{"formula": "trigonal ordered Sn0.5Ge0.125Si0.375", "sg": "#156", "xc": "WC", "remark": "doubtful: it includes the strain energy of another functional's geometry", "ΔEf [eV/atom]": 0.20}
{"formula": "Hf3Ta2N5", "sg": "C2/m", "case": "+1.2% biaxial strain in the (001) plane", "xc": "PET-MAD-S 1.6 (machine-learned potential)", "energy relative to the unstrained structure [meV per atom]": 4.377, "average in-plane normal stress (+ tensile, − compressive) [GPa]": 5.090}
{"formula": "cubic CsMgF3 (cesium magnesium fluoride)", "sg": "#221", "case": "started as P4/mbm", "xc": "HSE06", "crystallographic density Dx [g cm⁻³]": 4.766, "average nearest-neighbor distance ⟨dNN⟩ [Å]": 2.280, "unit-cell parameter a [Å]": 4.210, "smallest separation between any magnesium atom and another atom [Å]": 2.105}
{"formula": "orthorhombic Cs2ZnSi", "sg": "#63", "case": "-3% biaxial strain in the (001) plane, other dimensions held", "xc": "r2SCAN", "calculated lowest direct band-gap energy E_dir [eV]": 0.816}
{"formula": "Al5P2AsSb2", "sg": "R3m", "xc": "GAM", "calculated bandgap [eV]": 0.54}
{"formula": "tetragonal Ta4N5", "sg": "#87", "xc": "RPA@r²SCAN", "ΔEf [eV/atom]": -1.15}
{"formula": "rhombohedral sulphur", "sg": "#148", "case": "-0.75% biaxial strain in the (11-20) plane", "xc": "HSE06+D3", "calculated bandgap [eV]": 3.39, "expt.": "unstrained S (Fddd): band gap 2.6 eV (300 K)"}
{"formula": "monoclinic SiSe2 (silicon diselenide)", "sg": "#14", "xc": "evGW0@r²SCAN", "calculated lowest direct band-gap energy E_dir [eV]": 4.022}